DFT results

formula; symmetry; system; theory; remark; result
HfZrSi2O8; C222; +0.5% uniaxial strain along [100]; DFT-PBE; -; "strain energy 0.158 meV per atom; axial stress under uniaxial loading (tensile positive) 0.885 GPa"
PbBi; C2/m, monoclinic; -1% uniaxial strain parallel to [100]; PET-OMAD-S (machine-learned potential); doubtful: it relaxed to a cell whose proportions differ from the given one's by over 8%; "strain energy 0.220 meV per atom; axial stress under uniaxial loading (tensile positive) -0.216 GPa"
Ti3V2CN4; R-3m, rhombohedral; -2.4% uniaxial strain parallel to [11-20]; MACE-MPA-0 (machine-learned potential); -; "strain energy 5.050 meV per atom; axial stress under uniaxial loading (tensile positive) -7.337 GPa"
zinc-blende InAs; F-43m; +2% biaxial strain in the (110) plane; GFN1-xTB (tight binding); -; "strain energy 5.034 meV per atom; mean in-plane stress (negative in compression) 1.467 GPa"
LiBaGaF6; P-31c; -0.5% uniaxial strain along [0001]; SevenNet-0+D3(BJ) (machine-learned potential); -; "strain energy 0.061 meV per atom; axial stress under uniaxial loading (tensile positive) -0.263 GPa"
Cu3AsSe4; I-42m; +1.5% biaxial strain in the (100) plane; PET-OMAD-S (machine-learned potential); -; "strain energy 1.919 meV per atom; mean in-plane stress (negative in compression) 0.991 GPa"
zirconia; P4_2/nmc, tetragonal; sheared by +1.5% between the [001] and [100] axes; DFT-PBE; -; "strain energy 0.091 meV per atom; stress in shear 0.184 GPa"
ordered LiTa0.5Nb0.5O3; R-3, rhombohedral; +1.5% uniaxial strain parallel to [0001]; DFT-PBE; -; "strain energy 1.567 meV per atom; axial stress under uniaxial loading (tensile positive) 3.271 GPa"
TaNb2N3; P2_1/m, monoclinic; -2% uniaxial strain parallel to [001]; PET-OMat-S (machine-learned potential); -; "strain energy 3.063 meV per atom; axial stress under uniaxial loading (tensile positive) -4.522 GPa"
h-BN; P63/mmc; -1% uniaxial strain along [11-20]; GFN1-xTB (tight binding); -; "strain energy 2.252 meV per atom; axial stress under uniaxial loading (tensile positive) -7.924 GPa"
β-MoSi2; P6222; +1% biaxial strain in the (0001) plane; PET-OMat-S (machine-learned potential); -; "strain energy 2.970 meV per atom; mean in-plane stress (negative in compression) 3.410 GPa"
cubic titanium disulfide; -; +1.5% (001) biaxial strain; DFT-PBE; -; "strain energy 1.815 meV per atom; mean in-plane stress (negative in compression) 1.111 GPa"
VNiSi; F-43m; +1.5% biaxial strain in the (111) plane; MACE-MPA-0 (machine-learned potential); -; "strain energy 5.324 meV per atom; mean in-plane stress (negative in compression) 4.088 GPa"
wurtzite copper(I) chloride; -; +2% uniaxial strain parallel to [1-100]; PET-OMat-S+D3(BJ) (machine-learned potential); -; "strain energy 0.563 meV per atom; axial stress under uniaxial loading (tensile positive) 0.492 GPa"
V2CN; P-3m1, trigonal; +2% uniaxial strain parallel to [0001]; CHGNet 0.3.0 (machine-learned potential); -; "strain energy 4.049 meV per atom; axial stress under uniaxial loading (tensile positive) 7.438 GPa"
In3GaPAs3; R3m; +3% uniaxial strain along [11-20], other dimensions held; PET-OMAD-S+D3(BJ) (machine-learned potential); -; "strain energy 6.726 meV per atom; axial stress under uniaxial loading (tensile positive) 2.826 GPa"
Zn2SeTe; Pm; -2.25% biaxial strain in the (001) plane; DFT-r2SCAN; doubtful; strain energy 10.46 meV per atom
Co2ZrSi2; I4/mmm, tetragonal; +3% biaxial strain in (001), no Poisson relaxation; PET-OMAD-S (machine-learned potential); -; "strain energy 28.92 meV per atom; mean in-plane stress (negative in compression) 11.01 GPa"
Ruddlesden-Popper Sr2SnO4; I4/mmm; -0.5% biaxial strain in the (001) plane; rigid-ion Morse (force field); -; "strain energy 0.549 meV per atom; mean in-plane stress (negative in compression) -1.185 GPa"
Ga2AlSbAs2; Cm, monoclinic; +2% biaxial strain in (001), no Poisson relaxation; PET-MAD-S 1.6 (machine-learned potential); -; "strain energy 8.456 meV per atom; mean in-plane stress (negative in compression) 2.626 GPa"
GeBi2Te4; -; sheet, +1% biaxial strain in its plane; DFT-PBE; -; "strain energy 1.207 meV per atom; average in-plane stress σ_2D (+ tensile, − compressive) 0.910 N/m"
ScAgS2; R3m, rhombohedral; sheared by +1.5% between the [0001] and [11-20] axes; DFT-PBEsol; -; "strain energy 0.146 meV per atom; stress in shear 0.220 GPa"
sinoite (disilicon dinitride oxide); -; +1% uniaxial strain parallel to [001]; DFT-PBEsol; -; "strain energy 1.034 meV per atom; axial stress under uniaxial loading (tensile positive) 2.986 GPa"
ordered SnGe0.5Si1.5N4; C2, monoclinic; +1.6% biaxial strain in (001), no Poisson relaxation; DFT-PBE; -; "strain energy 8.164 meV per atom; mean in-plane stress (negative in compression) 6.949 GPa"
bismuth telluride; R-3m, rhombohedral; +1.6% biaxial strain in (0001), no Poisson relaxation; r2SCAN+D3(BJ)-ATM+SOC; -; "strain energy 4.573 meV per atom; mean in-plane stress (negative in compression) 1.263 GPa"
InAlCO; P3m1, trigonal; -1.2% (0001) biaxial strain; DFT-PBEsol; -; "strain energy 3.238 meV per atom; mean in-plane stress (negative in compression) -3.065 GPa"
Cd2ZnS2Se; Imm2, orthorhombic; -2.4% biaxial strain in (010), no Poisson relaxation; DFT-PBEsol; -; "strain energy 13.46 meV per atom; mean in-plane stress (negative in compression) -3.774 GPa"
WMoN2; P-3m1; +1.5% shear strain between [0001] and [1-100]; PET-OMat-S (machine-learned potential); -; "strain energy 2.111 meV per atom; stress in shear 4.317 GPa"
Sn2Ge3SiN8; C2/m; +1.6% uniaxial strain along [100]; MACE-MPA-0 (machine-learned potential); -; "strain energy 2.591 meV per atom; axial stress under uniaxial loading (tensile positive) 4.713 GPa"
LaInGa; P-6m2; +1.5% biaxial strain in the (10-10) plane, other dimensions held; PET-OMat-S (machine-learned potential); -; "strain energy 4.559 meV per atom; mean in-plane stress (negative in compression) 1.742 GPa"
Mg2PtPd; Fm-3m, cubic; +1% uniaxial strain parallel to [111]; EAM (force field); -; "strain energy 1.131 meV per atom; axial stress under uniaxial loading (tensile positive) 2.013 GPa"
CsAg3O2; P-3m1, trigonal; +0.8% (0001) biaxial strain; DFT-PBE; -; "strain energy 0.334 meV per atom; mean in-plane stress (negative in compression) 0.276 GPa"